Within r2SCAN+rVV10, strontium manganese tin oxide (Sr₂Mn₂SnO₈) in C2/m is found to have a hole effective mass (harmonic mean over directions) of 3.231 m_e and a largest single-site spin moment (m_max) of 2.619 μB.